Compound; System; Functional; Remark; Common logarithm of the net per-site reaction rate in s⁻¹ at 150 °C, competition from other reactions ignored; Common logarithm of the net per-site reaction rate in s⁻¹ at 250 °C, competition from other reactions ignored; Common logarithm of the net per-site reaction rate in s⁻¹ at 350 °C, competition from other reactions ignored
methylated amorphous SiO2 (a model of SiOCH), with 2.8 Si-CH3 and 1.4 OH per nm²; "reaction O-[C3H9Si]* + AlCl3 → O-AlCl2* + [C3H9Si]Cl at a full inhibitor layer of (dimethylamino)trimethylsilane (bound by SiMe3(NMe2) + H* → SiC3H9* + C2H7N; 0.7 per nm²), 1.45 nm² cell, gas at 10 Pa"; transition-state theory on HSE06-D3(BJ)//r²SCAN+rVV10; "not checked against measurements; one patch of a glass that a learned potential made; the slab may have a lower form; with estimated vibrations"; -3.9; -2.9; -2.5